Computed values

ScHf2VC4 (space group P2/m, No. 10)
functional: r2SCAN
shortest C–X distance (X in the first shell): 2.173 Å
first-shell C bond distance (max.): 2.325 Å

TiVO4 (space group Pmn21, No. 31), in the VWO4 lattice
functional: TM
density of states within about 0.4 eV of the Fermi energy: 0.223 states/eV per atom
spin polarization near the Fermi level: 98.18 %
max. atomic spin moment ms: 1.025 μ_B

CrFe5Ni (space group R3m, No. 160)
functional: MEAM (force field)
V/N: 11.7 Å^3/atom

TiCr5Tl2 (space group P-4m2)
functional: PET-OMat-S (machine-learned potential)
GH: 36.98 GPa
Young's modulus (Voigt–Reuss–Hill average): 95.67 GPa
C11: 172.8 GPa
C12: 32.43 GPa
C13: 40.85 GPa
C33: 125.8 GPa